Computed values

alpha-quartz silicon(IV) oxide [P3_221, no. 154], interstitial Fe (Fe_{i}), charge +2, spin 2, about C1 symmetry, nucleus: Si with 4 O at 1.60 to 1.68 Å, 3.6 Å from the atom with the most spin / PBEsol on HSE06 geometries (remark: the isotropic part lacks core polarization) / isotropic part of the ²⁹Si hyperfine tensor -1.68 MHz / silicon-29 dipolar hyperfine coupling constant (A∥ − A_iso)/2 -0.38 MHz
gas-phase ion-pair formation e⁻ + Ti(MeCp)I3 → TiI3⁻ + MeCp⁺ + e⁻ / B2GP-PLYP-D3(BJ)//ωB97X-D3(BJ) (remark: not checked against measurements; the double hybrid and the other functionals disagree; a ground state's spin is unsure) / thermochemical threshold at 0 K 9.41 eV
an N vacancy near the interface of Si3N4 on the polar faces of GaN, 5.1 Å into the amorphous Si3N4 from interface 1, the Ga face, (0001), of GaN against Si3N4, at a site bonded to 3 Si / HSE06 (remark: one site in one model; includes a wider rearrangement of the stack; this method missed its lab check) / optical (vertical) defect level for charge 0 → -1, referenced to the valence band edge of GaN 3.75 eV / lattice relaxation energy following the vertical 0 → -1 transition 0.90 eV / optical (vertical) defect level for charge -1 → 0, referenced to the valence band edge of GaN 1.95 eV / lattice relaxation energy following the vertical -1 → 0 transition 0.90 eV / ΔQ = (Σ m_i ΔR_i²)^½ between charge states 0 and -1 2.1 amu^½ Å
low-density amorphous structure of InGaZnO4 at 5.24 grams per cubic centimetre, In atom (bonded to 5 O; 2.66 Å from the defect) at interstitial H (charge +1; as a hydroxyl; nearest metals Zn at 2.4 Å, In at 2.5 Å, In at 2.7 Å, In at 2.7 Å and Zn at 3.6 Å) / HSE06 on r²SCAN geometries (remark: such values missed their lab check, which had only other elements; a learned potential made the glass) / indium-115 quadrupolar coupling C_Q -150 MHz
gaseous Me2S2⁺, doublet, cation of: dimethyl disulfide / ωB97X-D3(BJ) / ZPE correction 2.129 eV
Y-doped polar orthorhombic ZrO2 (Pca2₁) with Y on 6.25% of cation sites and charge-compensating vacancies on 1.56% of O sites, (001) film, in-plane biaxial strain +1%, a single quasi-random Zr30Y2O63 configuration / LDA (remark: not checked against measurements) / lattice parameter a 5.273 Å / lattice parameter b 5.082 Å / lattice parameter c 5.025 Å
gas-phase dissociation InMe2F⁻ → InMeF⁻ + CH3 / ωB97M-V//ωB97X-D3(BJ) (remark: not checked against measurements) / energy change on dissociation at 0 K 1.42 eV
aluminium (Al) [Fm-3m, no. 225], suspended 1.51 nm diameter [100]-oriented nanowire, 45 atoms per unit cell / PBEsol on rescaled r²SCAN geometries / N(E_F) 0.388 states/(eV atom)
atomic H on the stepped Ir(211) surface, the most weakly bound atom of an adsorbed layer of 9.6 H atoms/nm² (7 per cell), with the others left on the surface, most stable site / rev-vdW-DF2 / maximum displacement of a substrate atom due to all H atoms in the supercell 0.07 Å / substrate distortion energy E_dist per cell from all hydrogen atoms combined 0.14 eV
the reaction AlH3* + CoCl2* → AlH3Cl* + CoCl* on Al/Co-terminated CoAl(110) / harmonic transition-state theory on optB88-vdW//rev-vdW-DF2 (remark: the same calculation in rev-vdW-DF2 missed its lab check on barriers; the program warned about an electronic state; only an estimate, as no saddle converged) / log10 of the forward rate coefficient in s⁻¹ per surface site at 200 °C, for unit coverages of the reactants 13.0 / log10 of the forward rate coefficient in s⁻¹ per surface site at 300 °C, for unit coverages of the reactants 13.1 / log10 of the forward rate coefficient in s⁻¹ per surface site at 400 °C, for unit coverages of the reactants 13.1 / lg(k_rev/s⁻¹) at 300 °C, site-normalised, unit coverages 9.0
SnNaS2 [R-3m, no. 166], after r2SCAN structural relaxation / PBEsol + Boltzmann transport with a constant mean free path (remark: the same calculation in r2SCAN missed its lab check; the lattice has imaginary phonons at 295 K in one or more functionals; a component's sign depends on the scattering that is assumed; so anisotropic that a polycrystal's value can lie far from the mean) / weak-field ordinary Hall coefficient at 295 K with the magnetic field along the a axis 0.153 ×10⁻¹⁰ m³/C / ordinary Hall coefficient R_0 in the low-field limit (T = 295 K, H ∥ c, negative for electrons) -4.04 ×10⁻¹⁰ m³/C / direction-averaged initial slope dρ_H/dB of the ordinary Hall resistivity at 295 K (negative if electron-like) -1.25 ×10⁻¹⁰ m³/C
polar orthorhombic ZrO2 whose cation sites are 12.5% Al and 6.25% Ge, with 3.12% of the O sites vacant to compensate, zero stress, single Zr26Al4Ge2O62 SQS, single domain, axis 1 ∥ long axis, axis 3 ∥ P (fluorite reference) / LDA (remark: not checked against measurements; the polar phase is strongly distorted) / substrate-clamped piezoelectric response d33,f along c -7.80 pm/V
diamond cubic elemental silicon, substitutional vanadium atom, spin magnetic moments of 1 and 2 μB in charge states 0 and -1, respectively / DD-r²SCAN (remark: the spin is unsure) / ΔQ in the one-dimensional configuration coordinate diagram (0/-1) 0.64 amu^½ Å / ΔR_max between charge states 0 and -1 0.03 Å
SiCl2I2* ⟶ SiClI2* + Cl* at the Ni-terminated (100) facet of δ-phase Ni2Si (lattice constants b < a < c) / harmonic transition-state theory on RPBE//rev-vdW-DF2 (remark: the saddle is mainly another motion than the bond's breaking) / log₁₀ of the forward rate constant k_f (s⁻¹) at 200 °C 8.4 / log₁₀ of the forward rate constant k_f (s⁻¹) at 300 °C 9.1 / log₁₀ of the forward rate constant k_f (s⁻¹) at 400 °C 9.7 / log10 of the reactive sticking probability at 300 °C -4.3
zb-ZnO:Ca with Ca on 33.3% of cation sites, zero stress, one Zn32Ca16O48 special quasirandom structure (SQS) / PBEsol (remark: not checked against measurements) / relative energy (wurtzite phase = 0) 37.8 meV per formula unit
amorphous Si3N4 surface with 4.3 NH2 nm⁻² and 4.3 NH nm⁻², bis(cyclopentadienyl)dihydridomolybdenum adsorbed, 1.16 nm² of surface per supercell / r²SCAN+rVV10 (remark: one patch of a glass that a learned potential made; the slab has a lower form) / change in surface dipole moment per simulation cell upon adsorption (positive when its positive end faces outward) 0.15 e Å / zero-point energy correction to the adsorption energy 0.03 eV / harmonic adsorption entropy at 250 °C and 1 bar -177 J/(mol K)
gaseous InH(OMe)2, name: hydridodimethoxoindium / CCSD(T)//ωB97X-D3(BJ) (remark: not checked against measurements) / vertical IP 9.76 eV / adiabatic ionization energy (AIE) including structural rearrangement of the cation 8.32 eV / adiabatic EA 1.00 eV / first VDE of the corresponding monoanion 1.96 eV
clean Cu(111), ordered monolayer of the alkyne C6H10 (R-C≡CH → RCC* + ½ H2, R = butyl), 3.64 molecules/nm², 1 per cell / rev-vdW-DF2 (remark: not checked against measurements) / energy change per molecule on reaction of the gas with the uncoated surface (negative if energy is released) -0.98 eV / area-normalized reaction energy with respect to the uncoated substrate and the vapor (negative values favorable) -3.6 eV/nm² / Φ_bare 5.07 eV
nickel monosilicide (NiSi) [Pnma, no. 62], interstitial Ti (Ti_{i}) diffusion, c > a > b / optB86b-vdW on r²SCAN geometries (remark: not checked against measurements) / activation energy for migration in the [010] direction 2.35 eV / in-plane migration barrier, (001) plane 2.35 eV / E_m (3D) 2.39 eV / highest saddle-point energy along the Ti diffusion path relative to bulk Ti 4.01 eV / energy of the true interstitial relative to the lowest-energy configuration, in which it occupies a host site 1.36 eV / E_m for the direct interstitial mechanism, solute never residing on a host site 1.04 eV
monoclinic hafnium(IV) oxide, Al substituting for Hf (Al_{Hf}), charge +1, spin 1, about C1 symmetry, nucleus: O with 3 Hf at 2.03 to 2.18 Å, 2.71 Å from the atom with the most spin / r²SCAN on HSE06 geometries (remark: a lower, rearranged state exists; the sign means little, as η is near 1) / ¹⁷O quadrupolar coupling constant C_Q 1.23 MHz
HfO2 in the tetragonal P42/nmc phase with 6.25% silicon substitution on the cation sublattice, Hf30Si2O64 SQS supercell, one configuration, matched to the polar phase's (001) plane at +1% biaxial strain, own lowest-energy orientation / HSE06 on r²SCAN+rVV10 geometries (remark: not checked against measurements; the polar phase is strongly distorted; the tetragonal cell is distorted, and is tetragonal only on average) / HOMO energy relative to the polar Pca2_1 film, anion-aligned -0.11 eV / CBM relative to the polar Pca21 film's CBM, anion-aligned 0.06 eV
W(cyclo[CCHCHCHCH]) adsorbed on W(110) / rev-vdW-DF2 / minimum W(ads)-W(surf) bond distance 2.50 Å / minimum adsorbate–surface C–W distance 2.18 Å / intra-adsorbate W–C bond length 2.10 Å / longest C-C bond length in the adsorbate 1.50 Å
hydrolytic Ge–F scission in Ge(OH)3-F by H3O⁺ under acidic aqueous conditions, 3 additional explicit water molecules, 1 M etchant, associative mechanism / ωB97M-V/C-PCM//B3LYP-D4 (remark: this method missed its lab check; the change with temperature is unreliable; probably too high, as the hydronium must stay beside the bond) / log10 of the per-bond transition state theory rate in s⁻¹ at 80 °C in 1 M etchant 0.4 / log10 of the per-bond transition state theory rate in s⁻¹ at 160 °C in 1 M etchant 0.7
4H-carborundum [P6_3mc, no. 186], interstitial Mo (Mo_{i}), chemical potentials referenced to the elemental phases / r²SCAN with HSE06 band edges (remark: a lower state may be missing; not checked against measurements) / defect formation energy E^f for a mid-gap Fermi level 8.31 eV / lowest-formation-energy charge state at midgap 1 e
wurtzite Zn0.67Mg0.33O with S on 2.08% of the anion sites, stress-free, one quasi-random Zn32Mg16O47S cell, single domain / r2SCAN (remark: not checked against measurements) / e33 1.39 C/m² / e31 -0.62 C/m² / e15 -0.45 C/m² / piezoelectric stress constant e31,f of a clamped thin film -1.36 C/m²
Ru(0001) slab with an ordered (2×2) overlayer of O adatoms in threefold hcp positions (¼ monolayer), O atom (in Cl3MoO; bonded to Mo) of reacted MoOCl4 (split into Cl3MoO (on O and Ru) and Cl (on Ru)), areal coverage of 0.99 per square nanometer / RPBE ΔSCF on r²SCAN+rVV10 geometries (remark: its lab check passed, but had no case like this; other products may be lower) / O 1s BE (vs. E_F, one-point calibration to experiment) 530.13 eV
hydrogenated amorphous carbon (a-C:H) with 36% H (modelled as C96H54), one Ar atom, at one cell's bottleneck, in a ring of 21 C atoms, centred 1.32 Å from the nearest atom of the undisturbed glass, closest contact Ar to H 2.17 Å / r²SCAN+rVV10 (remark: the glass is a bond-switching model) / length of the diffusive jump over the energy barrier 5.5 Å / maximum host-atom displacement between the endpoints of the migration step 0.5 Å / single-hop migration barrier from the shallower site (coarser settings) 1.40 eV / single-hop migration barrier from the deeper site (coarser settings) 2.07 eV
the reaction SiClN(CH3)2* → SiN(CH3)2* + Cl* on Si-terminated tetragonal WSi2(112) / rev-vdW-DF2 (remark: this method missed its lab check) / activation energy (E_a) relative to the adsorbed reactant state 0.41 eV
Ga dangling bond back-bonded to three N atoms near the interface of Si3N4 on the polar faces of Al0.25Ga0.75N, 0.6 Å into the Al0.25Ga0.75N from interface 1, the metal face, (0001), of Al0.25Ga0.75N against Si3N4, total charge 0, reaction: Ga-H + H′2 → Ga-H′ + HH′ / HISS (remark: one path at one site in one model; the bonds that change differ from those named; not checked against measurements) / initial-state energy relative to the isolated neutral passivated site and gas-phase H2 0.88 eV / transition state (TS) energy with the non-interacting neutral passivated defect and H2 gas molecule as the reference 1.70 eV / final-state energy relative to the isolated neutral passivated site and gas-phase H2 0.88 eV
Mo2C [Pbcn], dissolved Ru, rich limits set by the pure elements or spontaneous vacancies, ignoring other compounds / r2SCAN (remark: this method missed its lab check; this route is in doubt) / Q (V_Mo mechanism, equilibrium, Mo-rich, from the most stable site) 4.84 eV / C-rich equilibrium activation enthalpy of diffusion via V_Mo, with its most stable site as the zero of energy 4.59 eV
the gas-phase dissociation TaF4Cl⁻ → TaF3Cl + F⁻ / ωB97M-V//ωB97X-D3(BJ) (remark: not checked against measurements) / energy change on dissociation at 0 K 4.08 eV
N at the 52.2° Σ75 (3 -4 0)/(2 -11 10) asymmetric GB in bcc Mo, minimum-energy arrangement found, solute density 2.69 atoms nm⁻² / r2SCAN (remark: not checked against measurements) / mean E_seg per solute from the lowest-energy site in bulk Mo, negative if bound -2.05 eV